Computed values

changchengite (IrBiS), [001] axis strained by -3.6%, remaining dimensions unchanged by r2SCAN+D3(BJ)+SOC → energy relative to the unstrained structure 23.55 meV atom⁻¹, uniaxial stress (tension positive) -11.17 GPa
TaP (I41md), +1.6% uniaxial strain along [110], other dimensions held by OFR2 → energy relative to the unstrained structure 5.379 meV atom⁻¹, uniaxial stress (tension positive) 6.992 GPa
CeSF (P4/nmm), +1.5% biaxial strain in the (001) plane by PET-OMat-S (machine-learned potential) → energy relative to the unstrained structure 3.117 meV atom⁻¹, mean in-plane stress σ∥ (positive = tensile) 1.710 GPa
SnGe2SSe5 (Cm), biaxial ε∥ = +0.8%, (001) plane by rev-vdW-DF2 → energy relative to the unstrained structure 1.176 meV atom⁻¹, mean in-plane stress σ∥ (positive = tensile) 1.010 GPa